Calculated properties

When Gd(Zr) substitutional point defect at the 180° domain wall with (100) wall plane in FE orthorhombic Pca2_1 ZrO2 (DW type: tetragonal pattern conserved with no polar-layer offset, charge: -1, defect position in nonpolar parent cell: (0, 0, 0), DW area per defect: 51 Å²) is calculated with PBEsol on r2SCAN+rVV10 geometries (remark: not checked against measurements; uncorrected for its images' field, which can attract the wall), the absolute value of the defect energy difference between the two domains is 0.004 eV.